Computed values

low-density a-InGaZnO₄ model with ρ = 5.24 g·cm⁻³, O atom (of a hydroxyl; neighbours In at 2.27 Å (which has 5 O), In at 2.31 Å (6 O), In at 2.31 Å (5 O); H at 0.997 Å; 1.0 Å from the defect) at interstitial H (charge -1; as a hydroxyl; nearest metals In at 2.6 Å, In at 2.6 Å, Ga at 2.7 Å, Ga at 2.8 Å and In at 2.8 Å)
functional: r2SCAN ΔSCF
remark: a learned potential made the glass; metals trap two of the electrons, and in HSE06 such forms are almost never as stable as charge +1; without the cell's charged background, about 0.2 eV higher per unit of positive charge
EB(O 1s) − ⟨EB(O 1s, defect-free film)⟩: 1.13 eV